Simulation summary

CaF2-type CoSi2 / phonons alone in r2SCAN, at 300 K / electronic mean free path ℓ at T = 300 K calculated with r²SCAN: 11.0 nm